DFT results

Formula; Symmetry; System; Theory; Remark; E_vac − E_CBM [eV]; observed
(11-20) Ga₂AlSb₃ surface; P3m1; 8.8 Å thick layer; DFT-PBE; -; 3.95; -
(11-20) WC-type TaAs surface; -; 6.8 Å thick layer; DFT-PBEsol; -; 4.48; -
CsRbAu2Se2; -; (010) film, about 11 Å thick (on the ordered crystal's own axes); DFT-PBE; -; 2.50; -
(11-20) ScGaZnO₄ surface; R3m; 6.5 Å thick layer; HSE03; -; 2.94; -
In3GaTe4; Pm; sheet, 3 layers; HSE06@PBE; doubtful; 3.99; -
GaSe; -; nanosheet; HSE06@PBE; -; 3.33; -
(100) GeSi₂ surface; C2/m; d_slab = 11.7 Å, hydrogen termination; DFT-PBEsol; -; 3.67; -
InGaTe₂; -; nanosheet; DFT-HSE06; -; 3.58; -
3R-MoS₂; -; nanosheet, 3-layer-thick film; HSE06@PBE; doubtful; 3.82; MoS2 (P63/mmc): electron affinity 4 eV
rhombohedral WS₂; -; nanosheet, 1L; DFT-PBE; -; 3.89; -
(11-20) Cd₂ZnSTe₂ surface; P3m1; 8.6 Å thick layer; DFT-r2SCAN; -; 3.70; -
SnCdSSe; R3m; nanosheet, 1L; DFT (LDA); doubtful; 4.81; -
(100) Li₂CN₂ surface; I4/mmm; 3.7 Å thick layer; PBE0@PBE; -; 0.90; -
MnBiSbTe4; R3m; sheet, 2 layers; DFT-r2SCAN; -; 3.94; -
AgI-IV; -; nanosheet, 3-layer-thick film; r2SCAN+rVV10; -; 3.90; -
In₄Ga₂Se₃S₃; -; nanosheet; SCAN; -; 4.47; -